First-principles data

rMS-RPBEl predicts that a substitutional vanadium dopant in Si-III (1 in 64) (remark: doubtful: the moment doesn't fit the electron count, so bands are partly filled on this k-mesh) has a net spin moment of the cell of 2.503 μB and a largest spin moment on one atom of 1.987 μB. r2SCAN+D3(BJ) gives a neutral missing In atom (site 2 of 4) in Ga2In4Se5S in P3m1, no. 156 (36-atom cell) a net spin moment of the cell of 1 μB and a largest spin moment on one atom of 0.205 μB. DFT-r2SCAN gives Cl on the O site in IrRb3O4 in I4/mmm, no. 139 (6.25% Cl) a net spin moment of the cell of 7.079 μB and a largest spin moment on one atom of 0.796 μB. r2SCAN+rVV10 predicts that Se on the Br site in CdScCsBr6 in P312, no. 149 (1 in 18) has a net spin moment of the cell of 1 μB and a largest spin moment on one atom of 0.632 μB. DFT-PBEsol gives neutral interstitial Al in AlCsC2O6 in R-3, no. 148 (40-atom cell) a net spin moment of the cell of 1 μB and a largest spin moment on one atom of 0.341 μB. DFT-PBEsol predicts that a neutral missing Rb atom (12-fold site) in CrRb3H6 in Fm-3m, no. 225 (40-atom cell) has a net spin moment of the cell of 11 μB and a largest spin moment on one atom of 2.084 μB. BLYP predicts that Fe substituting for Ca in scheelite-type CaMoO4 in I41/a (1 in 4) has a net spin moment of the cell of 4 μB and a largest spin moment on one atom of 3.514 μB. DFT-r2SCAN gives Cd substituting for Tl in Tl2ZrF6 in P-3m1 (1 in 6) a net spin moment of the cell of 0.999 μB and a largest spin moment on one atom of 0.379 μB. DFT-r2SCAN predicts that a neutral Si vacancy in Co4ZnSi3 in R3 (32-atom cell) (remark: doubtful) has a net spin moment of the cell of 12.12 μB. DFT-r2SCAN predicts that a neutral Ni vacancy in 2H-AgNiO2 in P63/mmc (32-atom cell) has a net spin moment of the cell of 4.018 μB. DFT-PBEsol predicts that Sn substituting for Sb in Rb3SbF6 in R3 (1 in 4) has a net spin moment of the cell of 1 μB and a largest spin moment on one atom of 0.225 μB. DFT-r2SCAN gives As on the Se site (5-fold site) in Ba2Se3 in I41md, no. 109 (1 in 18) a net spin moment of the cell of 1 μB and a largest spin moment on one atom of 0.323 μB. rVV10 predicts that Cd on the W site in tungstenite (WS2) in P63/mmc, no. 194 (1 in 8) (remark: doubtful: the moment doesn't fit the electron count, so bands are partly filled on this k-mesh) has a net spin moment of the cell of 0.810 μB and a largest spin moment on one atom of 0.092 μB. DFT-r2SCAN predicts that In on the Ge site in Fe5Ge3 in P63/mcm, no. 193 (1 in 12) (remark: doubtful) has a net spin moment of the cell of 46.99 μB. DFT-PBEsol gives Al on the Ni site (site 2 of 2) in Ni3CoSc4 in P4/mmm, no. 123 (1 in 12) (remark: doubtful) a net spin moment of the cell of 1.19 μB. DFT-HSE06 predicts that a neutral missing Al atom (site 4 of 4) in Al3P2As in P-4m2, no. 115 (48-atom cell) (remark: doubtful) has a net spin moment of the cell of 0.500 μB and a largest spin moment on one atom of 0.052 μB. DFT-r2SCAN gives Al substituting for Li in ferroelectric LiNbO3 in R3c (1 in 8) a net spin moment of the cell of 2 μB and a largest spin moment on one atom of 0.273 μB. DFT (LDA) gives Re on the Zn site in Al2ZnO4 spinel (1 in 8) (remark: doubtful: a missing or small moment may come from starting with too little spin, or none) a net spin moment of the cell of 0.926 μB and a largest spin moment on one atom of 0.553 μB. DFT-PBEsol gives Rh on the Ti site in ilmenite TiNiO3 (1 in 8) (remark: not the ground state) a net spin moment of the cell of 15 μB and a largest spin moment on one atom of 1.502 μB. DFT-PBEsol predicts that F on the O site in RuLaBa2O6 in R-3, no. 148 (1 in 18) (remark: not the ground state) has a net spin moment of the cell of 8 μB and a largest spin moment on one atom of 1.537 μB. DFT-PBEsol gives a neutral Br-on-S antisite in Cs2NbSBr5 in I4mm (36-atom cell) a net spin moment of the cell of 0.997 μB and a largest spin moment on one atom of 0.555 μB. DFT-r2SCAN gives Re on the Mg site in wurtzite-derived Mg2PN3 (1 in 16) a net spin moment of the cell of 3 μB. DFT-HSE06 predicts that a neutral missing Fe atom in SnFeLaSrO6 in Pc, no. 7 (40-atom cell) (remark: not the ground state; doubtful: two programs disagree under PBEsol) has a net spin moment of the cell of 12 μB. r2SCAN+rVV10 gives Zn on the In site in NbInO4 in P2/c, no. 13 (1 in 4) a net spin moment of the cell of 1 μB and a largest spin moment on one atom of 0.132 μB.